Formula & Symmetry & Case & Functional & Remark & ⁶⁹Ga nuclear quadrupole coupling eQV_zz/h [MHz] & Local spin population from Voronoi analysis [electrons] \\
\hline
wurtzite GaN & P63mc & F on N's site next to a vacancy of Ga, charge +2, spin 3/2, about Cs symmetry, nucleus: Ga with 4 N at 1.93 to 1.94 Å, 1.93 Å from the atom with the most spin, mean of 2 alike, the lower in isotropic coupling's size of 2 such & DD-PBE0 on HSE06 geometries & a state with opposed spins is lower; the ground state is unsure & 11.6 & -0.004 \\